First-principles data

A neutral vacant vanadium site in VNi (#129) (supercell of 32 atoms) was studied in DFT-r2SCAN, where its density of states N(E) averaged over approximately EF ± 0.4 eV equals 0.893 states/eV per atom. Ti3CrAl2C2 (#156) was studied in DFT-r2SCAN, where its density of states N(E) averaged over approximately EF ± 0.4 eV equals 0.468 states/eV per atom. Within DFT-PBEsol, a Cr atom occupying a Ti lattice site in rock salt TiC (with 6.25% chromium) is found to have a density of states N(E) averaged over approximately EF ± 0.4 eV of 0.289 states/eV per atom. Within r2SCAN+rVV10, a neutral W-on-Se antisite (site 1 of 7) in TaW3SSe7 (Cm) (24-atom cell) is found to have a density of states N(E) averaged over approximately EF ± 0.4 eV of 0.391 states/eV per atom.